Calculated properties

Q: What does PBEsol on r2SCAN+rVV10 geometries give for an isolated slab with 6 metal-atom layers built from bulk P42/nmc HfO<sub>2</sub> in the (110) orientation (indexed on a 3.6 × 3.6 × 5.2 Å cell, with 4 H2O taken up on each face per 26 Å² cell) (remark: not checked against measurements; some molecules are loosely bound and turn easily; sensitive to the arrangement of H)?
A: The magnitude of the vacuum-level step across the film is 0.01 eV.

Q: What does LDA on r2SCAN+rVV10 geometries give for an isolated slab with 5 metal-atom layers built from bulk P42/nmc ZrO<sub>2</sub> in the (101) orientation (indexed on a 3.6 × 3.6 × 5.2 Å cell, with 2 × (O replaced by NH) on each face per 45 Å² cell) (remark: not checked against measurements; sensitive to the arrangement of H)?
A: The magnitude of the vacuum-level step across the film is 0.00 eV.